Simulation summary

r²SCAN+rVV10 run on Hg1 In2 S6 Ti1 (space group I4₁/amd, #141) finished: bulk modulus = 59 GPa